MoNbCo2Si4 (molybdenum niobium cobalt silicide) (P-4m2); r2SCAN; computed bandgap energy 0.0 eV
Nb-Pt-Co compound Nb2PtCo3 (R-3m); MS1; density of states within about 0.2 eV of the Fermi energy 1.163 states/eV per atom